First-principles data

| compound | space group | method | result |
|---|---|---|---|
| AlInSi$_{2}$O$_{7}$ | No. 5 | AM05 | energy of mixing from In2Si2O7 and Al2Si2O7 in the C2/m structure -7.838 meV/atom |
| LiCoBr$_{4}$ | No. 82 | PET-OMat-S (machine-learned potential) | bulk modulus 4 GPa |